First-principles data

## CaY2Te4 in Imma, No. 74
r2SCAN+rVV10 results
minimum Y–Te interatomic distance: 3.03 Å
minimum Ca–Te interatomic distance: 3.10 Å

## SrAuScS3 in Pnma, No. 62
r2SCAN meta-GGA results
minimum Au–S interatomic distance: 2.50 Å
minimum Sc–S interatomic distance: 2.56 Å
minimum Sr–S interatomic distance: 2.97 Å

## Tl3Mg2NpSe6 in C2/m, No. 12
r2SCAN+rVV10 results
minimum Mg–Se interatomic distance: 2.75 Å
minimum Np–Se interatomic distance: 2.75 Å
minimum Tl–Se interatomic distance: 3.22 Å

## CsTl2MnCl5 in I4/mcm, No. 140
r2SCAN+U+rVV10 results
minimum Mn–Cl interatomic distance: 2.36 Å
minimum Tl–Cl interatomic distance: 3.14 Å
minimum Cs–Cl interatomic distance: 3.55 Å

## AgCoSe2 in C2/m, No. 12
r2SCAN meta-GGA results
minimum Co–Se interatomic distance: 2.37 Å
minimum Ag–Se interatomic distance: 2.51 Å

## Ba6RhCuAu2 in R3
r2SCAN meta-GGA results
minimum Ba–Rh interatomic distance: 3.06 Å
minimum Ba–Au interatomic distance: 3.28 Å
minimum Ba–Cu interatomic distance: 3.32 Å

## ScHf2Pd2 in P4/mbm, No. 127
r2SCAN meta-GGA results
minimum Hf–Pd interatomic distance: 2.75 Å
minimum Sc–Pd interatomic distance: 3.01 Å

## Mg3Ir3Ga2 in Immm, No. 71
r2SCAN meta-GGA results
minimum Ir–Ga interatomic distance: 2.55 Å
minimum Mg–Ir interatomic distance: 2.65 Å

## Ga3Am(BO3)4 in C2
r2SCAN meta-GGA results
minimum B–O interatomic distance: 1.36 Å
minimum Ga–O interatomic distance: 1.91 Å
minimum Am–O interatomic distance: 2.36 Å

## C19H14Cl2O2 in P-1, No. 2
r2SCAN+rVV10 results
minimum C–H interatomic distance: 1.07 Å
shortest C–C distance: 1.20 Å
minimum C–O interatomic distance: 1.36 Å
minimum C–Cl interatomic distance: 1.74 Å

## K2NpHfO6 in Fm-3m
r2SCAN meta-GGA results
minimum Np–O interatomic distance: 2.07 Å
minimum Hf–O interatomic distance: 2.08 Å
minimum K–O interatomic distance: 2.94 Å

## K3In2As3 in Cmce, No. 64
r2SCAN+rVV10 results
minimum In–As interatomic distance: 2.65 Å
minimum K–As interatomic distance: 3.30 Å

## Tl3Mg2PaS6 in C2/m, No. 12
r2SCAN meta-GGA results
minimum Mg–S interatomic distance: 2.65 Å
minimum Pa–S interatomic distance: 2.65 Å
minimum Tl–S interatomic distance: 3.21 Å

## Ir3Ga5 in P-4n2, No. 118
r2SCAN meta-GGA results
minimum Ir–Ga interatomic distance: 2.43 Å

## Ni3Sn2Se2 in R-3m, No. 166
r2SCAN meta-GGA results
minimum Ni–Se interatomic distance: 2.28 Å
minimum Ni–Sn interatomic distance: 2.77 Å

## Na2PbMgO4 in P2/m, No. 10
r2SCAN meta-GGA results
minimum Mg–O interatomic distance: 2.13 Å
minimum Pb–O interatomic distance: 2.13 Å
minimum Na–O interatomic distance: 2.39 Å